formula & symmetry & functional & remark & top zone-centre optical mode [cm-1] \\
\hline
trigonal Al$_2$In$_3$BN$_6$ & #157 & PBE & without LO-TO splitting & 893 \\